orthorhombic SnHfGeSiO₈ (No. 44) | DFT (PBEsol) (remark: doubtful: the cell and its end members may not have kept one structure) | enthalpy of mixing ΔH_mix from the Immm end members HfSn₂SiO₈ and HfGe₂SiO₈ 6.604 meV atom⁻¹